DFT results

MACE-MPA-0 (machine-learned potential) gives a neutral silver-site vacancy in rhombohedral Sn2AgTeSe3 [R-3m] (relative to the pure elements, supercell of 28 atoms) a formation energy E_f of 0.12 eV. GFN1-xTB (tight binding) gives Zn substituting for B (site 1 of 6) in B8N3P4As [Pmm2] (12.5% Zn) a computed E_LUMO − E_HOMO of 0.000 eV. rVV10 gives a sheet of HfZr2S6 [R-3] (2 layers) a VBM depth below vacuum of 6.56 eV. PBEsol predicts that a neutral Se vacancy (site 2 of 3) in Zn7Se6Te [Imm2] (28-atom cell) has an average outward breathing displacement of the defect's nearest neighbours of -0.320 angstrom and a maximum displacement of a host atom from its unrelaxed position of 0.834 angstrom. HSE06 gives SrBiVO5 [P-1] a computed largest energy gap near the Fermi level of 4.162 eV and a computed E_LUMO − E_HOMO of 4.162 eV. PBEsol gives orthorhombic Al4GaN5 [Immm] a CBM effective mass of 0.52 mₑ. SevenNet-l3i5+D3(BJ) (machine-learned potential) predicts that Zr4SO3H4Br4 [R3m] has a volume per atom of 16.6 Å³/atom. WC predicts that the (311) surface of alpha′-Ag3In [Pm-3m] (7.5 Å film) has a work function of 4.18 eV. Measurements on Fe5Si3 (P63/mcm) find an ordered moment of 1.55 μB (D8_8 (Mn5Si3 type), for Fe, 0 K, 6g site). PBEsol gives η-Fe5Si3 a maximum atom-resolved spin moment of 1.695 Bohr magnetons. When bulk Cu3Pt (disordered fcc (A1), Fm-3m) is measured, the band gap is 0 eV (metallic, no gap). MVS predicts that the tetragonal Cu3Pt (100) surface [I4/mmm] (d_slab = 5.6 Å) has a computed Eg of 0.00 eV. HSE06 gives tetragonal OsRb2O4 [I-42m] a ΔEf of -1.27 eV/atom. LDA predicts that Pb substituting for Bi in Zr6CuBi2 [P-62m] (25% Pb) has a density of states within about 0.4 eV of the Fermi energy of 0.961 states/eV per atom.